Calculations on zinc-blende CoC with r2SCAN+rVV10 yield a theoretical density of 6.25 g/cc, an energy relative to the most stable decomposition products of 637 meV atom⁻¹, an energy of cohesion of 5.71 eV atom⁻¹ and a total DOS at the Fermi energy of 0.34 per eV per atom.